| crystal | symmetry | system | theory | remark | net magnetic moment μ [μB/atom] |
|---|---|---|---|---|---|
| FeV₄Ge₃ (100) surface | I4/mcm | 9.4 Å film | r2SCAN | doubtful | 0.5 |
| Cu₆Pd₅Fe | Immm | - | PBEsol | - | 0.3 |
| PtCoFe₂B₂ | Fmm2 | - | r2SCAN | - | 1.1 |
| HgZn₂Co₃Zr₃ | Amm2 | - | LDA | - | 0.0 |